Computed values

At the LAK level, O on N's site in a stack of amorphous SiO2 between TiN(001) electrodes with 1.7 more O per nm² (in the electrode's outer plane at interface 1, at a site bonded to 5 Ti, 8.6×10¹³ per cm²) (remark: one site in one model) shows a Bader charge on O of -1.42 e. At the rev-vdW-DF2 level, RuCl₂(CO)₃* + Al* → RuCl(CO)₃* + AlCl* on Al-terminated RuAl(100) shows a Ru–Cl distance in the transition state, breaking bond of 2.67 Å, a Cl–Al distance in the transition state, forming bond of 4.03 Å, a magnitude of the imaginary frequency at the transition state in the rigid-slab approximation of 45 cm-1, a q_ads(TS), net Bader charge of -2.74 e and a ZPVE correction to the forward barrier height of -0.05 eV. At the PBE0-D3(BJ)/SMD//B3LYP-D4 level, the aqueous reaction H2O + H16OSi10 (SMILES O[SiH]1[SiH]2[SiH2][SiH]3[SiH2][SiH]([SiH2]2)[SiH2][SiH]1[SiH2]3) → H16O2Si10 (SMILES O[Si]1(O)[SiH]2[SiH2][SiH]3[SiH2][SiH]([SiH2]2)[SiH2][SiH]1[SiH2]3) + H2 (undissociated molecules at 1 mol/L in pure water, no explicit solvent) (remark: checked against only a few measurements) shows a ΔG_rxn at 25 °C of -66.6 kJ/mol. At the ωB97M-V//r2SCAN+rVV10 level, the etch step *Zn + *OH + HF(g) → *Zn-F + H2O(g) (HF turning OH into H2O, with its F going to Zn; once the site has reacted with 1 HF) on bare amorphous InGaZnO4 (1.16 nm² cell) (remark: not checked against measurements; a barrierless path may exist; one patch of a glass that a learned potential made; the saddle may be that of another motion) shows an E_a from an intermediate of 0.23 eV and a TS energy relative to separated reactants of 0.04 eV. At the r2SCAN+rVV10 with PBEsol's Born charges and ε∞ level, rutile TiO2 ((100) film strained 50% of the way to the lattice of RuO2, space group Pnn2, the ideal rutile cell's axes, single domain at 0 K and fixed strain) (remark: this method missed its lab check; functionals disagree on how polar it is; the cell is polar, so this may be a frozen ferroelectric's response; undoped rutile TiO2 comes out much too soft) shows a secant permittivity along the film normal between ±1 MV/cm of 305, a P(1 MV/cm) − P(0) along the film normal of 26.91 μC cm⁻² and a dielectric energy storage density under a field of 1 MV/cm perpendicular to the film of 11.64 J/cm³. According to HISS, a near-interface O vacancy with 2 N substituted for 2 O beside it, for amorphous HfO₂ on amorphous InGaZn₄O₇ (depth in a-InGaZn₄O₇ = 0.6 Å, relative to interface 1) (remark: one site in one model; shallow levels aren't counted; the defect moves or rebonds away from this site; includes a wider rearrangement of the stack) has a stable charge state at the VBM of amorphous InGaZn₄O₇ of 4 e and a q(E_F = E_CBM), a-InGaZn₄O₇ of 0.00 e. According to PBEsol on HSE06 geometries, the point defect Zn_{In} in c-In₂O₃ (charge +1, spin 1, on the In site with 6 O at a mean 2.19 Å, about C2 symmetry, nucleus: In with 6 O at 2.11 to 2.25 Å, 4.36 Å from the atom with the most spin, mean of 2 alike) (remark: a lower, rearranged state exists) has a ¹¹⁵In nuclear quadrupole coupling constant of -134 MHz and a spin-up minus spin-down electron count in the atom's Voronoi cell of 0.000 electrons. At the HSE06 + Boltzmann transport with a constant mean free path level, Mo₆CdSe₈ in R3̄ (DFT-r2SCAN optimised crystal structure) (remark: not checked against measurements) shows a transverse orbital magnetoresistance Δρ/ρ at Bλ = 100 T nm (averaged over three axes) of 2.5 %, a transverse orbital magnetoresistance Δρ/ρ at Bλ = 1000 T nm (averaged over three axes) of 69 %, a longitudinal orbital magnetoresistance Δρ/ρ at Bℓ = 100 T nm, averaged over three axes of 1.3 % and a longitudinal orbital magnetoresistance Δρ/ρ at Bℓ = 1000 T nm, averaged over three axes of 22 %. According to r2SCAN on r2SCAN+rVV10 geometries, a surface Ge atom (bonded to H, Si and Ge, and to In of the adsorbate; 0.2 Å above the adsorbate-free surface's top heavy atom; one of 2 alike) beside reacted InMe3 (split into CH3In (on Ge) and 2 × CH3 (on Si)) on H:Si₀.₅Ge₀.₅(100)-(2×1) with both atoms of every dimer singly H-terminated (adsorbed at an areal density of 0.82/nm²) (remark: one random arrangement of the alloy; other products may be lower) has a net Bader charge of the germanium atom in the ground state of 0.01 e and a QTAIM charge of Ge in the presence of the core hole, including the hole's charge of -0.33 e. At the DFT (PBEsol) level, Hf₀.₅Zr₀.₅O₂:Si (9.38 cat%) in the monoclinic P21/c phase (unstressed, disorder represented by a single Zr₁₅Hf₁₄Si₃O₆₄ quasirandom cell) (remark: not checked against measurements; the monoclinic phase is strongly distorted) shows a relative energy with respect to the ferroelectric Pca2_1 phase of -53.0 meV per formula unit. According to HSE06 on r2SCAN geometries, vacancy on the Se sublattice at the (111) intrinsic SF in ZnSe in F4̄3m (charge state 0) (remark: not checked against measurements) has a segregation energy at the site closest to the fault plane (negative = bound) of -0.005 eV and a segregation energy at the lowest-energy site near the fault (negative = bound) of -0.073 eV. At the hybrid DFT (HSE06) level, the point defect Sb_{N} in wurtzite GaN (charge +1, spin 1/2, about C1 symmetry, nucleus: Sb with 4 Ga at 2.40 to 2.48 Å, part of the defect and with the most spin) (remark: the isotropic part lacks core polarization) shows a ¹²¹Sb HFC tensor principal value closest to zero of -561 MHz, a principal component of the ¹²¹Sb hyperfine A tensor with the middle absolute value of -565 MHz and a ¹²¹Sb principal hyperfine coupling constant of largest magnitude of 649 MHz. At the DFT (r2SCAN) level, the point defect Cr_{Zr} in m-ZrO₂ (total magnetization (μB): 1 for q = +1, 2 for q = 0) (remark: such values missed their lab check) shows an energy of the effective phonon mode at charge +1, 1D configuration coordinate for the +1/0 transition of 34 meV, a reorganization energy in charge state 0, from the optimized geometry of charge state +1 of 1.08 eV, a Huang–Rhys factor on the q = 0 potential energy surface, starting from the q = +1 structure of 27, an energy of the effective phonon mode at charge 0, 1D configuration coordinate for the +1/0 transition of 34 meV and an emission linewidth at 0 K for electron capture by the +1 charge state of 0.54 eV. According to one-shot HSE06 on r2SCAN+rVV10 orbitals and geometries, a free-standing (111) slab of polar orthorhombic (Pca21) HfO₂ with 5 cation layers (polar direction c, N-for-O substitution on the positive side and F-for-O on the negative side, each at 1 per 45 Å²) (remark: not checked against measurements; the k-mesh can miss a band edge) has an electron affinity (EA) based on the bulk conduction band edge, on the face with positive polarisation charge of 1.41 eV and a depth of the bulk conduction band minimum below the vacuum level of the negative polar face of 1.79 eV. According to HSE06 + one-dimensional multiphonon theory, Ga on Si's site next to interstitial H in α-quartz SiO2 in P3221 (net spin 1 μB at charge -1 and 0 μB at charge -2, in a metastable form at charge -1) (remark: one charge is never the lowest (negative U); the pair isn't bound at some charges; one vibration describes it poorly; the repulsion is overstated; depends on where the coupling is taken; such values missed their lab check badly, and real capture can be far faster) has an electron-capture cross section of the -1 charge state at room temperature, direct multiphonon process of 3.4e-18 cm², an electron-capture cross section of the -1 charge state at 150 K, direct multiphonon process of 1.4e-19 cm², an electron-capture cross section of the -1 charge state at 450 K, direct multiphonon process of 1.5e-17 cm², a direct multiphonon electron capture coefficient at room temperature for the defect in charge state -1 of 5.7e-11 cm³/s and an apparent activation energy for thermally activated electron capture, from σ_n(T) near 300 K, capture at charge -1 of 0.10 eV. At the transition-state theory on CCSD(T)//PBE0-D3(BJ) level, the gas-phase reaction SeH(NHMe) → Se + MeNH2 (remark: not checked against measurements; the products need a change of spin) shows a base-10 logarithm of the high-pressure limiting rate constant (in s⁻¹) at 200 °C of -3.0, a base-10 logarithm of the high-pressure limiting rate constant (in s⁻¹) at 300 °C of -0.2 and a base-10 logarithm of the high-pressure limiting rate constant (in s⁻¹) at 400 °C of 1.8. At the rev-vdW-DF2 level, the reaction SiClN(C(CH3)(NCH(CH3)2))(CH(CH3)2)* → iPr-amd* + SiCl* on Co/Si-terminated CoSi2(110) (iPr-amd: N,N'-diisopropylacetamidinate) (remark: this method missed its lab check; no saddle, as the path falls straight to the products) shows a proposed-path barrier height above the adsorbed initial state of 0.23 eV. At the PBEsol ΔSCF on r2SCAN+rVV10 geometries level, a surface O atom (bonded to H and Zn, and to Al of the adsorbate; 0.7 Å above the adsorbate-free surface's top heavy atom) beside the adsorbed product of the step O-H* + AlCl3 → O-AlCl2* + HCl on hydroxyl-covered wurtzite-type ZnO(0001) bearing 5.6 bridge-bonded OH groups per square nanometer (adsorbed at an areal density of 0.92/nm²) (remark: its lab check passed, but had no case like this; the slab has an unscreened polarization field; the slab's own field lowers the top's lines by roughly 0.2 eV against the substrate's; the product may have lower forms) shows an O 1s core-electron binding energy (CEBE) from the adsorbate-free substrate's vacuum level on a scale anchored to one measured line of 535.71 eV and an O 1s core-level shift with respect to the substrate line of 2.18 eV. At the PW6B95-D3(BJ)//ωB97X-D3(BJ) level, the gas-phase abstraction CoCl2 + CH3 → CoCl + CH3Cl (remark: the same calculation in ωB97M-V missed its lab check on activation energies; the saddle lies below the separated products; part of the path wasn't followed, so the barrier may be higher) shows a transition-state enthalpy at 298 K (relative to the separated reactants, triplet path) of 2.3 kJ/mol. According to LAK on r2SCAN geometries, SiGe:Ga (F-43m, N_Ga = 3.7×10²⁰ cm⁻³, 1.56% of Si sites) (ordered alloy, periodic dopants in charge state q = 0, undoped lattice parameters from r2SCAN, w/o SOC) (remark: the same calculation in HSE06 missed its lab check) has a rigid-band m*_opt of the dopant-free host at matched hole concentration of 0.314 mₑ and a ħω_p (unscreened, undoped host in the RBA, equal hole density) of 1.27 eV. At the CCSD(T)//ωB97X-D3(BJ) level, the reaction SiO(OH)₂(g) → Si(OH)₂(g) + O(g) (remark: not checked against measurements) shows a bond dissociation energy at 0 K of 5.72 eV. According to optB88-vdW//rev-vdW-DF2, the reaction MoO2Cl2* → MoOCl2* + O* on Mo(110) precovered with 10.7 Si per nm² (1.12 nm² cell) (remark: the same calculation in rev-vdW-DF2 missed its lab check on clean surfaces' barriers; the barrier may be too high, as the path starts above the reactants' lowest state; the saddle has no imaginary mode on a rigid slab; the surface itself rearranges) has a transition-state energy referenced to the vapour-phase reactant of -1.54 eV and an E_TS(covered) − E_TS(clean), both relative to the gas phase of 3.17 eV. At the B3LYP-D4/C-PCM level, water-solvated Si(CH₂SiH₃)F₂-CH₂SiH₃ (prior to attack on the bond marked by the dash) shows a Si–C_LG distance (LG: leaving group) of 1.836 Å. At the r2SCAN+rVV10//rev-vdW-DF2 level, the dissociation of adsorbed HCO into adsorbed CH and O on the Ni/Si-terminated NiSi(111) surface (remark: the same calculation in rev-vdW-DF2 missed its lab check) shows a transition-state energy relative to the adsorbed reactant of 0.57 eV.